[r²SCAN] Nb3Al2C (211) surface (P4_132, #213): surface energy = 2.53 J/m²
[r²SCAN+rVV10] beta-silver orthovanadate: formation energy = -1.23 eV per atom
[r²SCAN] Mg4Cu (001) surface (P4/mbm, #127) (remark: on the second side of (001), next to Mg): barrier to splitting gaseous H2 in r2SCAN = 0.78 eV, transition-state energy for splitting H2 in r2SCAN = 0.78 eV, energy of H2's fragments side by side in r2SCAN = -0.35 eV
[r²SCAN, against HSE06's band edges] corundum-type Mg4Ta2O9, Ag_{i} defect: defect's donor level, below the conduction-band bottom = 1.00 eV, defect's deepest level, from the nearer band edge = 1.74 eV
[r²SCAN+U] BaV4O8 (C2/m, #12): volume = 14.6 Å³ per atom
[r²SCAN] Mg2Sn2AsP3 (C2): magnetic moment = 0.00 μB per atom
[HSE06] HgCd2Te3 (Cc, #9): theoretical band gap = 0.95 eV
[r²SCAN] Mg2Ag5Sn (112) surface (P4/mmm, #123) (remark: on (112), next to Ag and Mg): energy of H2O's fragments side by side in r2SCAN = -0.62 eV
[r²SCAN+rVV10] tin(II) oxide carbodiimide (Pccn, #56): formation energy = -0.44 eV per atom
[the study of doping limits (r²SCAN, against HSE06's band edges)] Y2Te4O11 (C2/c, #15): n-type doping limit below the conduction-band bottom = 1.65 eV, p-type doping limit above the valence-band top = 1.27 eV
[the study of a defect in DD-RSH-CAM (with r²SCAN+rVV10's lattice and size correction)] cesium strontium chloride (Pnma, #62), V_{Cl} defect: defect's acceptor level by DD-RSH-CAM, above the valence-band top = 7.80 eV, defect's deepest level by DD-RSH-CAM, from the nearer band edge = 2.30 eV, anion vacancy's donor level below the conduction-band bottom, by DD-RSH-CAM = 2.30 eV
[r²SCAN+U+rVV10] CrICl2 (C2/m, #12): bulk modulus = 22 GPa